{"formula": "H4MnO2BrCl", "sg": "Cm", "case": "+1.5% uniaxial strain along [010]", "xc": "PBE", "remark": "doubtful", "mean electron effective mass [m_e]": 2.57}
{"formula": "CdHgSTe", "sg": "Pmm2", "case": "-1% biaxial strain in the (001) plane", "xc": "Stillinger-Weber (force field)", "volume [Å³/atom]": 28.8}
{"formula": "B2 caesium bromide", "xc": "GW (G₀W₀@PBE)", "calculated band gap [eV]": 6.91, "experimental value": "band gap = 7.3 eV (CsCl type, mostly low-temperature values)"}
{"formula": "Cu₄Ni", "sg": "R3̄m, rhombohedral", "xc": "PET-OMat-S (machine-learned potential)", "formation energy [eV/atom]": 0.00}
{"formula": "Si2GeSn", "sg": "R3m", "case": "-1.5% biaxial strain in the (10-10) plane", "xc": "PBE", "lattice constant c [Å]": 20.03, "density [g/cm³]": 4.229, "mean distance to the nearest neighbour [Å]": 2.455, "shortest distance from Ge to its first shell of neighbours [Å]": 2.397, "longest distance from Ge to its first shell of neighbours [Å]": 2.577, "strain normal to the (10-10) plane [%]": 0.897}
{"formula": "Sn₃Cu₂Ni₆Pd", "sg": "P3̄m1, trigonal", "case": "pressure: 6 GPa", "xc": "PET-OMat-S (machine-learned potential)", "volume [Å³/atom]": 13.1}
{"formula": "Zn₂Ca₃SrN₄", "sg": "Amm2, orthorhombic", "case": "+1.5% biaxial strain in (001), no Poisson relaxation", "xc": "PBEsol", "hole mass (harmonic mean over directions) [m_e]": 0.768, "energy relative to the unstrained cell [meV/atom]": 3.720, "mean in-plane stress, positive in tension [GPa]": 2.461}
{"formula": "MnCo2", "sg": "P-3m1", "case": "at 5 GPa", "xc": "LDA", "volume [Å³/atom]": 9.6}
{"formula": "InNaK₂As₂", "sg": "Ibam, orthorhombic", "case": "at the lattice parameters of K₂NaGaAs₂", "xc": "PET-MAD-S 1.6+D3(BJ) (machine-learned potential)", "lowest optical phonon at the zone centre (negative if imaginary) [cm⁻¹]": 76.62}
{"formula": "Ti₂PbSrO₆", "sg": "P4/mmm, tetragonal", "xc": "HSE03", "calculated band gap [eV]": 3.01, "experimental value": "Pb0.5Sr0.5TiO3 (alloy): optical gap = 3.55 eV (film)"}
{"formula": "TaBiBa₂O₆", "sg": "R3̄, rhombohedral", "xc": "RPBE", "volume [Å³/atom]": 16.7}
{"formula": "hcp cobalt metal", "sg": "P6₃/mmc, hexagonal", "case": "-4.5% biaxial strain in (0001), no Poisson relaxation", "xc": "MEAM (force field)", "remark": "without LO-TO splitting", "highest zone-center phonon frequency [cm-1]": 305}